DFT results

Compound, Space group, Case, Functional, Remark, (S²σ/τ)_max at T = 300 K [×10¹⁰ W/(m K² s)], (S²σ/τ)_max at T = 600 K [×10¹⁰ W/(m K² s)], (S²σ/τ)_max at T = 900 K [×10¹⁰ W/(m K² s)]
Zn₂Pt₃O₈, "C2/m, #12", electron transport, r²SCAN with spin–orbit coupling, -, 20, 41, 50
GaNbF₆, "R3̄, #148", electron transport, r²SCAN with spin–orbit coupling, "The electrons are so heavy that they may hop rather than move in bands, which the calculation assumes", 11, 9.3, 7.1